{"compound": "CsSbF6", "space_group": "P3m1", "method": "a learned potential, harmonic, on a structure that the potential relaxed and DFT didn't", "lowest zone-center optical phonon frequency (MLIP, imaginary shown as negative) [1/cm]": 13, "maximum phonon frequency at Γ from a machine-learned interatomic potential (no NAC) [1/cm]": 669, "phonon ω_min over cell-doubling q (ML potential, < 0 if imaginary) [1/cm]": 11, "frequency of the most unstable phonon mode with a machine-learned interatomic potential (negative, or 0 if all modes are stable) [1/cm]": 0, "highest phonon wavenumber calculated with a machine-learning force field [1/cm]": 701, "MLIP-predicted mean phonon wavenumber [1/cm]": 273}
{"compound": "SrEuCu4O4", "space_group": "I-4m2", "method": "r²SCAN", "B0 [GPa]": 85}